Computed values

Formula  Symmetry  Functional  Superconducting T$_c$ within the isotropic approximation to Eliashberg theory [K]
L10 PtHg  -  isotropic Eliashberg theory in PBEsol  0.0
Rh2ZnB2  I4/mmm  isotropic Eliashberg theory in PBEsol  0.0
Th2CN  R-3m  isotropic Eliashberg theory in PBEsol  2.3